Calculated properties

one Pb atom on free-standing monolayer 1H-MoS2 with O in place of one S of the upper face by rev-vdW-DF2 on r2SCAN+rVV10 geometries (remark: not checked against measurements; assumes that the spin changes freely) => barrier to pass through the sheet from where it lands (from above) 7.01 eV, barrier to pass through the sheet from where it lands (from below) 6.78 eV
single Ti atom on unsupported pristine trigonal-prismatic (1H) monolayer WSe2 at 2% equibiaxial tensile strain by RPBE on r2SCAN+rVV10 geometries (remark: not checked against measurements; a trap on the path costs more to leave; assumes that the spin changes freely) => barrier to pass through the sheet from where it lands 0.36 eV
Mg adatom on a free-standing 1T-HfSe2 monolayer with a nearest-neighbour Se divacancy across the layer, one vacancy in the top and one in the bottom face by rev-vdW-DF2 on r2SCAN+rVV10 geometries (remark: not checked against measurements; the empty opening is metastable) => barrier to pass through the sheet from where it lands 1.01 eV
single Si atom on free-standing 1L h-BN with a one-ring hexavacancy by r2SCAN+rVV10 (remark: r2SCAN+rVV10 missed the one such barrier measured; the atom falls into the opening, which then holds it; leaving the opening costs more) => barrier to pass through the sheet from where it lands 0.00 eV
one S atom on free-standing monolayer 1H-MoS2 with O in place of one S of the upper face by r2SCAN+rVV10 (remark: r2SCAN+rVV10 missed the one such barrier measured; bonds of the sheet break open; the guest pulls one of the sheet's atoms from its place; the atom probably desorbs more easily than it passes; changing places with one of the sheet's atoms may be far easier) => barrier to pass through the sheet from where it lands (from above) 5.28 eV, barrier to pass through the sheet from where it lands (from below) 5.29 eV
one Cd atom on free-standing monolayer 1H-WSe2 with two neighbouring empty Se columns by HSE06+rVV10 on r2SCAN+rVV10 geometries (remark: not checked against measurements) => barrier to pass through the sheet from where it lands 1.45 eV, barrier to pass through the sheet from its deepest site 1.58 eV
lone Cr atom on unsupported monolayer 1H-MoS2 with one S vacancy on the upper face, under 2% in-plane biaxial tension by RPBE on r2SCAN+rVV10 geometries (remark: not checked against measurements; the top is a crossing of two electronic states; assumes that the spin changes freely) => barrier to pass through the sheet from where it lands (from above) 3.28 eV, barrier to pass through the sheet from where it lands (from below) 2.28 eV
individual Sr atom on a free-standing 1H-MoTe2 monolayer in which O occupies one Te site of the upper Te plane by rev-vdW-DF2 on r2SCAN+rVV10 geometries (remark: not checked against measurements) => barrier to pass through the sheet from where it lands (from above) 3.53 eV, barrier to pass through the sheet from where it lands (from below) 2.17 eV
Nb (single atom) / free-standing pristine 1L 1T-HfSe2 by HSE06+rVV10 on r2SCAN+rVV10 geometries (remark: not checked against measurements; may not be converged) => barrier to pass through the sheet from where it lands 2.31 eV
Cd adatom on a free-standing 1T-PtS2 monolayer with a nearest-neighbour S divacancy across the layer, one vacancy in the top and one in the bottom face by RPBE on r2SCAN+rVV10 geometries (remark: not checked against measurements; the empty opening is metastable; assumes that the spin changes freely) => barrier to pass through the sheet from where it lands 1.23 eV, barrier to pass through the sheet from its deepest site 1.43 eV
one In atom on free-standing monolayer h-BN with a single B vacancy, at 6% biaxial tension by HSE06+rVV10 on r2SCAN+rVV10 geometries (remark: not checked against measurements; leaving the opening costs more; this method shows no barrier at that structure) => barrier to pass through the sheet from where it lands -0.01 eV
one Pb atom on free-standing monolayer 1H-MoSe2 with two neighbouring empty Se columns by HSE06+rVV10 on r2SCAN+rVV10 geometries (remark: not checked against measurements; leaving the opening costs more) => barrier to pass through the sheet from where it lands 1.37 eV
one Cs atom on a free-standing octahedral (1T) HfS2 monolayer missing one S atom from its upper face by RPBE on r2SCAN+rVV10 geometries (remark: not checked against measurements; may not be converged) => barrier to pass through the sheet from where it lands (from above) 6.18 eV, barrier to pass through the sheet from where it lands (from below) 6.11 eV
single F atom on pristine freestanding graphene by RPBE-D3(0) on r2SCAN+rVV10 geometries (remark: r2SCAN+rVV10 missed the one such barrier measured; bonds of the sheet break open; the atom probably desorbs more easily than it passes; partly strain, at r2SCAN+rVV10's lattice constant) => barrier to pass through the sheet from where it lands 9.13 eV
one Nb atom on a free-standing octahedral (1T) HfS2 monolayer missing one S atom from its upper face by RPBE on r2SCAN+rVV10 geometries (remark: not checked against measurements) => barrier to pass through the sheet from where it lands (from above) 2.12 eV, barrier to pass through the sheet from where it lands (from below) 2.52 eV
Ta adatom on freestanding pristine h-BN monolayer, biaxially stretched by 2% by rev-vdW-DF2 on r2SCAN+rVV10 geometries (remark: not checked against measurements; assumes that the spin changes freely) => barrier to pass through the sheet from where it lands 3.43 eV
one cesium atom on an unsupported 1H-WS2 monolayer with two neighbouring sulfur vacancies on the upper side by HSE06+rVV10 on r2SCAN+rVV10 geometries (remark: not checked against measurements) => barrier to pass through the sheet from where it lands (from above) 12.88 eV, barrier to pass through the sheet from where it lands (from below) 12.52 eV
one Ca atom on substrate-free monolayer 1H-WSe2 with a W-centred vacancy complex that includes all six Se neighbours, three from each face by r2SCAN+rVV10 (remark: not checked against measurements; the empty opening is metastable; leaving the opening costs more) => barrier to pass through the sheet from where it lands 0.12 eV
single P atom interacting with a perfect free-standing monolayer of 1H-MoS2 by HSE06-D3(BJ) on r2SCAN+rVV10 geometries (remark: r2SCAN+rVV10 missed the one such barrier measured; the atom probably desorbs more easily than it passes; partly strain, at r2SCAN+rVV10's lattice constant) => barrier to pass through the sheet from where it lands 2.34 eV
one Cl atom on free-standing monolayer 1H-MoS2 with two S vacancies, one in each face and as close as they can be by rev-vdW-DF2 on r2SCAN+rVV10 geometries (remark: r2SCAN+rVV10 missed the one such barrier measured; bonds of the sheet break open; partly strain, at r2SCAN+rVV10's lattice constant) => barrier to pass through the sheet from where it lands 3.27 eV, energy relative to the free atom (at the transition state for passing through) -0.40 eV, energy relative to ½ Cl2 (at the transition state for passing through) 1.02 eV, energy relative to an adatom on the pristine sheet (at the transition state for passing through) 0.59 eV
one Cs atom on free-standing monolayer 1H-WSe2 with a vacancy of one W and three of its Se neighbours (cut from the upper face) by HSE06+rVV10 on r2SCAN+rVV10 geometries (remark: not checked against measurements; the saddle is unconfirmed) => barrier to pass through the sheet from where it lands (from above) 3.99 eV, barrier to pass through the sheet from where it lands (from below) 3.95 eV
one Cu atom on suspended single-layer 1H-WSe2 containing one W vacancy by RPBE on r2SCAN+rVV10 geometries (remark: not checked against measurements; assumes that the spin changes freely; leaving the opening costs more) => barrier to pass through the sheet from where it lands (from above) 0.08 eV, barrier to pass through the sheet from where it lands (from below) 0.08 eV
one Fe atom on free-standing monolayer 1H-MoSe2 with a vacancy of one Mo and three of its Se neighbours (cut from the upper face) by HSE06+rVV10 on r2SCAN+rVV10 geometries (remark: not checked against measurements; leaving the opening costs more) => barrier to pass through the sheet from where it lands (from above) 0.12 eV, barrier to pass through the sheet from where it lands (from below) 0.04 eV
one C atom on free-standing graphene with a divacancy rebuilt as three pentagons and three heptagons by RPBE-D3(0) on r2SCAN+rVV10 geometries (remark: r2SCAN+rVV10 missed the one such barrier measured; bonds of the sheet break open; may not be converged; only between two bound sites, not for getting free; leaving the opening costs more; changing places with one of the sheet's atoms may be far easier; partly strain, at r2SCAN+rVV10's lattice constant) => barrier to pass through the sheet from where it lands 0.71 eV